DFT results

cerium yttrium sulfide Ce4Y11S22 (C2/m, #12) by HSE06 hybrid DFT => calculated band gap 0.00 eV
cesium rubidium yttrium bromide Cs2RbYBr6 (P21/c, #14) by r2SCAN+rVV10 => band centre from the valence band top (filled shells, Br 4p) -0.78 eV
MnPS4 (C2/m, #12) by r2SCAN+rVV10 => elastic constant (C11) 41.3 GPa, elastic constant (C12) 12.9 GPa, elastic constant (C13) 40.8 GPa, elastic constant (C22) 174 GPa, elastic constant (C23) 32.5 GPa, elastic constant (C33) 149 GPa
C6H9Cl3O3 (P21) by r2SCAN+rVV10 => mean Bader charge (C) 0.52 e, mean Bader charge (H) 0.11 e, mean Bader charge (O) -1.19 e, mean Bader charge (Cl) -0.18 e
cobalt indium boride Co21In2B6 (Fm-3m, #225) by r2SCAN meta-GGA => energy of formation -0.06 eV per atom
Pd4Ga3Al (R3) by r2SCAN meta-GGA => unscreened plasma energy of free electrons 4.48 eV, least unscreened plasma energy over polarisations 4.37 eV, lowest plasmon 13.82 eV, sunlight absorbed by an opaque piece 42 %, daylight through a 10 nm film 19 %, width of hyperbolic range 0.00 eV
C12H18N2Zn (P-1, #2) by r2SCAN+rVV10 => electrons per atom (filled shells, C 2p) 2.9, band centre from the valence band top (filled shells, C 2p) -5.04 eV
barium yttrium selenide BaY2Se4 (Cmcm, #63) by r2SCAN+rVV10 => electron density of states mass 0.55 m_e, effective density of conduction states at 300 K 1e+19 per cm³, distance to the next conduction band 0.18 eV, hole mass 1.1 m_e, hole density of states mass 1.7 m_e, effective density of valence states at 300 K 5.6e+19 per cm³
Ba2NpMoO6 (I4/m) by r2SCAN+U => net moment 0.00 μB per atom
C13H8Br3CuN2O (Pc, #7) by r2SCAN+rVV10 => nearest neighbours (N–Cu) 1.92 Å, nearest neighbours (Cu–Br) 2.38 Å
RbCuTeSe3 (P21/m) by r2SCAN+rVV10 => electrons per atom (filled shells, Rb 4p) 6.0, band centre from the Fermi level (filled shells, Rb 4p) -11.83 eV, electrons per atom (filled shells, Cu 3d) 9.8, band centre from the Fermi level (filled shells, Cu 3d) -2.20 eV, electrons per atom (filled shells, Te 5s) 2.0, band centre from the Fermi level (filled shells, Te 5s) -12.20 eV
calcium cerium thorium phosphide Ca3Ce2ThP6 (C2/m, #12) by r2SCAN+rVV10 => electrons per atom (filled shells, Ce 5d) 2.3, electrons per atom (filled shells, Ce 4f) 1.0, band centre from the valence band top (filled shells, Ce 4f) -0.52 eV, electrons per atom (filled shells, Th 6d) 2.5, electrons per atom (filled shells, Th 5f) 0.5, band centre from the valence band top (filled shells, Th 5f) -0.82 eV